Calculated properties

compound & space group & case & functional & remark & defect formation energy [eV] \\
\hline
MoSi3C4 & Cm & neutral Si-on-C antisite (site 8 of 8), 32-atom cell, from the pure elements & PBE & - & 3.15 \\
Si$_4$CGe$_3$ & Amm2 & neutral point defect V$_{\mathrm{Si}}$ (next to 2 C), vs. pure elements, 32 atoms/cell & MACE-MPA-0 (machine-learned potential) & - & 1.33 \\
InLiO & P4/mmm & neutral point defect V$_{\mathrm{O}}$, 24-atom supercell, -1.5% in-plane biaxial strain, (001)-oriented in the ordered crystal's frame, pure-element reservoirs & PBEsol & - & 1.94 \\
BiSb$_3$Te$_6$ & Cm & neutral point defect V$_{\mathrm{Te}}$ (next to 1 Bi and 2 Sb), vs. pure elements, 30 atoms/cell & PBE+rVV10L & doubtful: it includes the strain energy of another functional's geometry & 1.39 \\
GeSiCSn & P3m1 & neutral point defect V$_{\mathrm{Si}}$ (next to 1 C), vs. pure elements, 32 atoms/cell & LDA & doubtful & 2.85 \\
NiAs-type AlAs & - & neutral point defect V$_{\mathrm{As}}$, in the arsenic-rich limit, using a cell of 72 atoms & r2SCAN & doubtful & 1.30 \\
tetragonal BaTiO$_3$ & P4mm & neutral point defect V$_{\mathrm{Ba}}$, vs. pure elements, 30 atoms/cell & SevenNet-0 (machine-learned potential) & - & 8.15 \\
GaP & - & neutral point defect V$_{\mathrm{Ga}}$, in the gallium-rich limit, using a cell of 32 atoms & LDA & - & 4.46 \\
AuCu3-type LaSn$_3$ & - & neutral point defect La$_{\mathrm{i}}$, in the lanthanum-rich limit, using a cell of 32 atoms & PBEsol & - & 0.47 \\
R8 Si & R$\bar{3}$ & neutral point defect V$_{\mathrm{Si}}$ (site 2 of 2), vs. pure elements, 32 atoms/cell & GFN1-xTB (tight binding) & - & 1.06 \\
Fe$_2$Co$_{21}$B$_6$ & Fm$\bar{3}$m & neutral point defect B$_{\mathrm{i}}$, vs. pure elements, 29 atoms/cell & SevenNet-0 (machine-learned potential) & - & 0.42 \\
Si4GeC3 & P-43m & neutral C vacancy, 32-atom cell, from the pure elements & PBE & - & -0.84 \\